Within Boltzmann equation in PET-MAD, on a structure that the potential relaxed and DFT didn't, BeMgSi2As4 (I-42m) (temperature: 300) is found to have an off-diagonal share of the lattice thermal conductivity at room temperature in an MLIP-based BTE calculation of 0.27 %, a relative contribution of four-phonon processes to the scattering of heat-carrying modes at room temperature, from the Boltzmann transport equation with a machine-learned potential of 12.2 %, a Λ at κ_cum/κL = 0.5 (MLP-based phonon BTE, 300 K) of 309.5 nm, a lattice thermal conductivity κa at room temperature (Boltzmann transport, ML potential) of 47.77 W/m-K, a bb component of the lattice thermal conductivity tensor at room temperature (BTE with MLIP force constants) of 47.77 W/m-K and a lattice thermal conductivity along the c axis at room temperature (BTE, MLIP) of 36.44 W/m-K.